First-principles data

ZrCl₄ adsorbed on an α-cristobalite SiO₂(101) slab carrying 4.9 Si-CH₃ per nm² (molecularly adsorbed at 0.61 per nm²) was studied in r²SCAN+rVV10, where its nearest nonbonded approach of adsorbate Zr to surface H equals 2.84 Å and its largest change in Zr-Cl bond length on adsorption equals 0.012 Å.